We ran PBEsol on Re substituting for Al (site 3 of 3) in WAl5 in P6322 (1 in 30) and found that its ΔE$_{sub}$ is 0.74 eV.
We ran r2SCAN on Cu replacing Si (Cu$_{\mathrm{Si}}$) in A15 Mo$_{3}$Si (on 1 of 8 sublattice sites) (remark: doubtful) and found that its ΔE$_{sub}$ is 1.42 eV.
We ran MACE-MPA-0 (machine-learned potential) on Sr replacing La (Sr$_{\mathrm{La}}$) in LaZnAl$_{2}$Si in No. 107 (on 1 of 9 sublattice sites) and found that its ΔE$_{sub}$ is 0.71 eV.
We ran HSE06 on Al replacing vanadium (Al$_{\mathrm{V}}$) in palmierite-type Ba$_{3}$V$_{2}$O$_{8}$ (on 1 of 4 sublattice sites) (remark: doubtful: it includes the strain energy of another functional's geometry) and found that its ΔE$_{sub}$ is 5.27 eV.
We ran HSE06 on Ta replacing Hf (Ta$_{\mathrm{Hf}}$) in MnHfF$_{6}$ in No. 225 (on 1 of 4 sublattice sites) (remark: doubtful: it includes the strain energy of another functional's geometry) and found that its ΔE$_{sub}$ is 4.54 eV.
We ran r2SCAN on Ge replacing In (Ge$_{\mathrm{In}}$) (6-fold site) in In$_{2}$BiSe$_{4}$ in No. 74 (on 1 of 8 sublattice sites) and found that its ΔE$_{sub}$ is 0.83 eV.
We ran vdW-DF3-opt1 on Sb replacing Bi (Sb$_{\mathrm{Bi}}$) in SrBiO$_{2}$Br in No. 11 (on 1 of 6 sublattice sites) and found that its ΔE$_{sub}$ is -0.20 eV.
When Na replacing Ca (Na$_{\mathrm{Ca}}$) (next to 12 Au and 2 Ca) in Ca$_{2}$Au$_{3}$Bi in No. 191 (on 1 of 12 sublattice sites) is calculated with r2SCAN, the ΔE$_{sub}$ is 1.83 eV.
When Sr substituting for Rb (site 2 of 2) in CsRb4I5 in R-3m (1 in 12) is calculated with HSE06 (remark: doubtful: it includes the strain energy of another functional's geometry), the ΔE$_{sub}$ is 1.33 eV.
When Te replacing Se (Te$_{\mathrm{Se}}$) (3-fold site) in Se$_{2}$Cl in No. 12 (on 1 of 24 sublattice sites) is calculated with LDA (remark: doubtful: it includes the strain energy of another functional's geometry), the ΔE$_{sub}$ is -0.07 eV.
When Cu replacing Fe (Cu$_{\mathrm{Fe}}$) in FeIr$_{7}$ in No. 139 (on 1 of 4 sublattice sites) is calculated with HSE06 (remark: doubtful: it includes the strain energy of another functional's geometry), the ΔE$_{sub}$ is 1.34 eV.
We ran LDA on Rh replacing Ge (Rh$_{\mathrm{Ge}}$) in GeS$_{2}$ in No. 137 (on 1 of 8 sublattice sites) (remark: doubtful: it includes the strain energy of another functional's geometry) and found that its ΔE$_{sub}$ is 1.69 eV.